We ran HSE on Pt2Ni (space group I4/mmm) and found that its calculated E_gap is 0.00 eV.

We ran GW (G0W0@r²SCAN) on RbBrF (space group No. 139) and found that its calculated E_gap is 5.61 eV.

When Rb₂MnBr₂Cl₂ (space group No. 35) (2/2 superlattice) is calculated with HSE (remark: not the ground state), the calculated E_gap is 3.77 eV.

When Sc₄Ir₂CoNi (space group No. 166) (2/2 superlattice) is calculated with HSE, the calculated E_gap is 0.00 eV.